compound  space group  case  theory  result
inverse Heusler CoMn₂Si  -  -  PBE  volume 11.1 Å³/atom
YTh3  Pm-3m  (111) surface, 5.7 Å film  r2SCAN+D3(BJ)  γ_surf 1.18 J/m^2